Calculated properties

crystal & case & method & remark & result \\
\hline
a free-standing (100) film of 6 cation layers cut from β (C2/m) Ga2O3 & indexed on a 12.2 × 3.0 × 5.8 Å cell, 2×1 cell, with 4 HF taken up on each face per 35 Å² cell & r²SCAN+rVV10 & not checked against measurements & mean Bader charge of O bound to 3 cations (at the surface) -1.28 e; mean bond length of H2O bound to 1 cation (at the surface) 1.98 Å; mean Bader charge of H2O bound to 1 cation (at the surface) 0.10 e \\
a free-standing (112) film of 8 cation layers cut from tetragonal (P42/nmc) HfO2 & indexed on a 3.6 × 3.6 × 5.2 Å cell, with 3 NH3 taken up on each face per 36 Å² cell & r²SCAN+rVV10 & not checked against measurements; the film left that phase as it relaxed, and what it became depends on the search & mean Bader charge of O bound to 3 cations (at the surface) -1.31 e; mean bond length of OH bound to 1 cation (at the surface) 2.05 Å; mean Bader charge of OH bound to 1 cation (at the surface) -0.72 e \\